| formula | space group | case | functional | remark | surface energy [J/m²] |
|---|---|---|---|---|---|
| NiSn6Bi(110) surface | C2/m | 10.3 Å thick film | HSE06 | doubtful: it includes the strain energy of another functional's geometry | 0.52 |
| MgAu6Zn5(001) surface | Immm | 6.6 Å thick film | HSE06 | doubtful: it includes the strain energy of another functional's geometry | 0.88 |
| TiGa(001) surface | I41/amd | 9.6 Å thick film | LDA | doubtful: it includes the strain energy of another functional's geometry | 1.61 |
| TaCo2Ni | I-4m2 | (100) surface, 3.6 Å film | PBEsol+SOC | - | 2.98 |
| Ti2Nb2CN3 | P4/mmm | (110) surface, 10.8 Å film | HSE06 | doubtful: it includes the strain energy of another functional's geometry | 1.35 |
| NiCu2Zn3(110) surface | P4/mmm | 7.6 Å thick film | LDA | doubtful: it includes the strain energy of another functional's geometry | 1.76 |
| Ag3Te | I4/mmm | (100) surface, 10.7 Å film | PBEsol | - | 0.65 |
| In2AlTe4(101) surface | I-42m | 11.3 Å thick film | TM | doubtful: it includes the strain energy of another functional's geometry | 0.33 |
| BaAgF6(11-20) surface | R-3m | 7.5 Å thick film | SevenNet-0 (machine-learned potential) | - | 0.10 |
| NiCuAl2 | R3m | (11-20) surface, 5.5 Å film | r²SCAN+rVV10 | - | 1.64 |
| YO2(010) surface | C2/m | 5.6 Å thick film | HSE06 | - | 1.43 |
| TaNiB | Cmcm | (001) surface, 6.1 Å film | WC | doubtful: it includes the strain energy of another functional's geometry | 3.44 |